First-principles data

* TiN/o-Hf0.5Zr0.5O2/TiN stack in short circuit ((001)-oriented Pca2_1 film, Ti-terminated (111) electrodes), 8 cation planes thick, ordered alloy, rock-salt TiN strained to fit the film, single domain, polarization counted from cubic fluorite, with Al in place of all the outermost cations and 1/2 O removed for each outermost cation at its top interface, polarized toward the top interface: RPBE on r2SCAN+rVV10 geometries (remark: not checked against measurements; an interface reacted; the reference film became distorted at an interface) top-interface CBO shift from the stoichiometric-interface value 0.19 eV
* a-In-Ga-O (cation ratio In:Ga = 1:5), O atom (bonded to 1 In and 2 Ga; 2.70 Å from the defect) at an O vacancy (charge +2; the missing O was bonded to 3 Ga; nearest metals Ga at 2.2 Å, Ga at 2.3 Å, Ga at 2.3 Å, Ga at 3.4 Å and In at 3.4 Å): LAK on r2SCAN geometries (remark: such values missed their lab check; a learned potential made the glass) ¹⁷O quadrupole coupling C_Q (eQV_zz/h) 5.68 MHz
* a-Ga-Zn-O (cation ratio Ga:Zn = 1:1), Ga atom (neighbours O at 1.81, 1.83 and 1.88 Å; H at 1.60 Å; nearest metal Zn at 2.89 Å; 1.53 Å from the defect) at an O vacancy holding two H (charge +2; as one H on metal and a hydroxyl; the missing O was bonded to 2 Ga and 1 Zn; nearest metals Ga at 1.5 Å, Zn at 2.4 Å, Ga at 2.5 Å, Zn at 3.1 Å and Zn at 3.3 Å): DFT (r2SCAN) (remark: such values missed their lab check; a learned potential made the glass) quadrupole interaction constant C_Q of the ⁷¹Ga nucleus -10.2 MHz, electric-field-gradient (EFG) asymmetry η 0.81
* amorphous In-Ga-Zn-O (In:Ga:Zn = 3:2:1), O atom (neighbours Ga at 1.85 Å (which has 4 O), In at 2.05 Å (5 O), In at 2.12 Å (6 O)), quenched sample no. 4, free of defects, convolved with a 1 eV broadening function, energies calibrated on the observed peak of ZnO: r2SCAN with a full core hole (remark: such values missed their lab check; a learned potential made the glass) onset energy of the oxygen K-edge NEXAFS spectrum at the 0.25 Mb level 531.92 eV, E_centroid (O K-edge XAS, 528–548 eV) 538.54 eV, O K-edge NEXAFS peak position (1st of 2) 534.0 eV, energy of the 2nd of 2 peaks in the O K-edge XANES 538.7 eV
* Nb (Im-3m, #229), vacancy-trapped boron: DFT (r2SCAN) (remark: not checked against measurements) log₁₀ c_v for 50% B trapping at 100 °C (c_v in vacancies per host atom) -20.8, log₁₀ c_v for 50% B trapping at 400 °C (c_v in vacancies per host atom) -12.4, log₁₀ c_v for 50% B trapping at 800 °C (c_v in vacancies per host atom) -8.5
* Hf[N(CH3)2]4 adsorbed on a bare IrO2(110) slab, coverage 0.83 per nm², reacted: split into HfC8H23N4 (on Ir and O) and H (on Ir), 1 C-H bond opened: rev-vdW-DF2 (remark: the thin slab distorts) shortest Hf_ads–Ir_surf bond distance 2.73 Å
* monoclinic ZrO2 (P21/c, #14), Mg_Zr–Ti_Zr center, charge -1, spin 1/2, about C1 symmetry, nucleus: Ti with 7 O at 1.78 to 2.51 Å, part of the defect, 4.22 Å from the atom with the most spin: hybrid DFT (HSE06) (remark: this charge is never the stable one) Voronoi atomic spin population ρ 0.000 electrons
* Ag on Ti's site in amorphous TiB2, mean over sites: RPBE on r2SCAN geometries (remark: not checked against measurements; a learned potential made the glass; some hops differ from the host atom's; sites were chosen for an easy hop of the host's atom) E_bind to an adjacent Ti vacancy (> 0 for attraction) 0.17 eV, relative activation energy for vacancy hopping vs Ti (barrier difference less binding) -1.21 eV
* (2×1) Si(100) with one hydrogen atom chemisorbed on each atom of the surface dimers, etch step (*Si)2(*SiH)Si• + NF3(g) → (*Si)2(*SiH)SiF + NF2(g) (the dangling bond taking F from NF3), simulation cell of 1.18 nm²: transition-state theory on rev-vdW-DF2//r2SCAN+rVV10 (remark: r2SCAN+rVV10 missed its lab check on barriers; semilocal DFT tends to lower or remove radicals' barriers) log10 of the reaction rate per free site in s⁻¹ from the gas phase at 1 Torr and 25 °C 4.5, log10 of the reaction rate per free site in s⁻¹ from the gas phase at 1 Torr and 250 °C 4.0, log10 of the reaction rate per free site in s⁻¹ from the gas phase at 1 Torr and 600 °C 3.9
* BiSbTe3 (P2/m, #10), Ti_Bi center, chemically ordered alloy, growth conditions giving the lowest formation energy, Δμ(Ti) = -2.07 eV, Δμ(Bi) = -0.34 eV with respect to elemental Ti and Bi: r2SCAN+rVV10 with HSE06 band edges (remark: an unsure finite-size correction; not checked against measurements) E_f(q = +1, E_F = E_VBM) 0.26 eV, E_f(q = 0, E_F = E_VBM) 0.62 eV, E_f(q = -1, E_F = E_VBM) 1.27 eV, formation energy with the Fermi level at midgap 0.56 eV
* short-circuited Mo(110)/wurtzite Al0.67Sc0.33N(0001)/Mo(110) capacitor, 8 cation planes thick, ordered alloy with zigzag chains of the rarer cation, bcc Mo strained to fit the film, abrupt single-domain model, with W in place of the metal of the electrode's first plane at its top interface, polarized toward the top interface: LDA on r2SCAN+rVV10 geometries (remark: the same calculation in HSE06 missed its lab check) Φ_n (P pointing away from the interface) 0.82 eV, electron barrier height for polarization directed toward the interface 1.18 eV, hole barrier height for polarization directed away from the interface 2.00 eV, Φ_p (P pointing toward the interface) 1.64 eV
* amorphous In-Ga-Zn-O (In:Ga:Zn = 2:3:1), In atom (bonded to 5 O at 2.03 to 2.24 Å), quenched sample no. 4, free of defects: LAK on r2SCAN geometries (remark: such values missed their lab check, which had only other elements; a learned potential made the glass; the sign means little, as η is near 1) QCC C_Q for In-115 -308 MHz
* product complex (PC) for the silylation MoOCl3(g) + SiH2Cl2(g) → MoO(SiHCl2)Cl2(g) + HCl(g), spin multiplicity 2: PW6B95-D3(BJ)//ωB97X-D3(BJ) (remark: not checked against measurements) relative enthalpy at 298 K (vs. separated reactants) 40.2 kJ mol⁻¹
* monoclinic HfO2, Sc_Hf–Zr_Hf center, charge +1, spin 1, about C1 symmetry, nucleus: Zr with 7 O at 2.04 to 2.28 Å, part of the defect, 4.53 Å from the atom with the most spin: r2SCAN on HSE06 geometries quadrupolar coupling constant of ⁹¹Zr -18.1 MHz, Voronoi atomic spin population ρ -0.003 electrons
* the reaction CH3NC(CH3)N* → CH3CNCH3* + N* on Sc/Si-terminated ScSi(010) (axes c < a < b): harmonic transition-state theory on optB88-vdW//rev-vdW-DF2 (remark: the same calculation in rev-vdW-DF2 missed its lab check on barriers) common logarithm of the rate constant of the back reaction in s⁻¹ per site, at 300 °C and unit coverages 7.3
* zinc-blende GaAs (F-43m, #216), Ga_As–O_As center, charge 0, spin 1/2, about C1 symmetry, nucleus: Ga with 3 As at 2.46 to 2.50 Å and 1 Ga at 2.49 Å, 2.49 Å from the atom with the most spin: hybrid DFT (HSE06) Voronoi atomic spin population ρ 0.087 electrons, N_s↑ − N_s↓ in the atom's PAW sphere 0.020 electrons, p contribution to the site's PAW-sphere spin magnetisation 0.055 electrons, N_d↑ − N_d↓ in the atom's PAW sphere 0.007 electrons
* Ru (P63/mmc, #194), interstitial-substitutional O-P pair (P on the Ru site), pair at 1.67 Å in a cell of 96 lattice sites, no bridging host atoms, 4 Ru in the first shell of O: RPBE on rescaled r2SCAN geometries (remark: not checked against measurements) E_b (positive if bound) 1.233 eV
* 4H-SiC, Cu_Si center, 4H polytype, Si(h) site, q = -2, 1 unpaired electron, no phonon-carrier scattering, defect concentration 1×10²⁰ cm⁻³, directionally averaged: HSE06 (partly with r2SCAN force constants) + T-matrix and Boltzmann transport (remark: the same calculation in r2SCAN missed its lab check on dopants that give free carriers; the defect's scattering is probably a little low; leaves out scattering by the defect's spin or reorientation; rough, as its electronic state depends on the k-points) lattice thermal conductivity κ_L at room temperature for a boundary mean free path of 20 nm 23.6 W/(m·K), lattice thermal conductivity κ_L at room temperature for a boundary mean free path of 100 nm 46.0 W/(m·K), lattice thermal conductivity κ_L at room temperature for a boundary mean free path of 1000 nm 74.7 W/(m·K)
* H-terminated Ge(110) except at the reaction site, reaction B(CH3)3(g) → B(CH3)2* + CH3* (dissociative adsorption) at two bonded surface atoms (bare Ge and bare Ge), A = 1.36 nm² per surface cell: r2SCAN+rVV10 length of the newly formed B-Ge bond in the product 2.09 Å, length of the newly formed C-Ge bond in the product 1.97 Å
* InGaZnO4 (P2/m, #10), W_In center, Ga and Zn ordered in rows, charge +2, spin 1/2, on the In site with 6 O at a mean 2.19 Å, about Ci symmetry, nucleus: In with 6 O at 2.13 to 2.30 Å, 3.34 Å from the atom with the most spin, mean of 2 alike: r2SCAN on HSE06 geometries (remark: sensitive to the k-mesh; the isotropic part lacks core polarization) indium-115 isotropic HFC constant 76.4 MHz, anisotropic ¹¹⁵In hyperfine interaction constant b (A∥ = a + 2b) 0.83 MHz
* GaSb (F-43m, #216), under (001)[110] shear, all other stress components relaxed: DFT-PBEsol shear stress (true) at 1.4% applied shear strain 0.56 GPa, shear stress (true) at 3.5% applied shear strain 1.37 GPa, shear stress (true) at 7% applied shear strain 2.66 GPa, shear stress (true) at 10.5% applied shear strain 3.80 GPa, shear stress (true) at 14% applied shear strain 4.77 GPa, shear stress (true) at 17.5% applied shear strain 5.63 GPa
* reaction TaCpN* → Ta(Cp)* + N* on N-terminated ε-TaN(10-11): harmonic transition-state theory on rev-vdW-DF2 (remark: this method missed its lab check on barriers; the saddle has no imaginary mode on a rigid slab) 200 °C forward rate constant, log10(k/s⁻¹) 1.7, 300 °C forward rate constant, log10(k/s⁻¹) 3.6, 400 °C forward rate constant, log10(k/s⁻¹) 5.0, common logarithm of the rate constant of the back reaction in s⁻¹ per site, at 300 °C and unit coverages 9.6
* substitutional Ti–V_Rh pair diffusion along the Σ3 (112)[1-10] symmetric tilt grain boundary in CsCl-type RhAl: DFT-PBEsol (remark: not checked against measurements; a path might leave an antisite behind) diffusion barrier along [1-10] 3.07 eV
* amorphous In-Ga-Zn-O (In:Ga:Zn = 1:1:4), O atom (of those within 4 Å) whose 1s level changes most at an O vacancy (charge 0): DFT (r2SCAN) (remark: such values missed their lab check; a learned potential made the glass; some sites may ionize in a larger cell; some sites include a lasting rearrangement of the glass) ¹⁷O NMR quadrupolar coupling magnitude abs(C_Q), averaged over 25 sites 2.89 MHz, smallest absolute ¹⁷O quadrupole coupling constant C_Q among 25 sites 1.03 MHz, maximum absolute nuclear quadrupole coupling constant C_Q of oxygen-17 among 25 sites 5.45 MHz, 1σ spread in the magnitude of C_Q(¹⁷O) across 25 sites 1.19 MHz, average magnitude of C_Q = e²qQ/h for ¹⁷O over the 5 sites with a bonding environment of 1 Ga and 3 Zn 2.28 MHz, average magnitude of C_Q = e²qQ/h for ¹⁷O over the 3 sites with a bonding environment of 2 In and 2 Zn 2.54 MHz